First-principles data

MACE-MPA-0 (machine-learned potential) run on monoclinic YNbSe4 [C2/c], biaxial ε_∥ = +1.5%, (100) plane finished: energy relative to the unstrained cell = 2.312 meV/atom, mean in-plane stress, positive in tension = 0.987 GPa
PET-OMat-S+D3(BJ) (machine-learned potential) run on trigonal InGa7Te2Se6 [P3m1], biaxial ε_∥ = +2.4%, (0001) plane finished: energy relative to the unstrained cell = 8.334 meV/atom, mean in-plane stress, positive in tension = 2.040 GPa
DFT (r2SCAN) run on CaGe2O5 [P-1], +1% biaxial strain in the (010) plane finished: energy relative to the unstrained cell = 1.828 meV/atom, mean in-plane stress, positive in tension = 2.876 GPa
rigid-ion Morse (force field) run on orthorhombic lithium metasilicate (Li2SiO3) [Cmc2_1], +3.6% [010] uniaxial strain finished: energy relative to the unstrained cell = 3.995 meV/atom, uniaxial stress, positive in tension = 3.550 GPa